Simulation summary

Y2Al (I4/mcm) by DFT-HSE06 -> calculated VBM–CBM gap 0.00 eV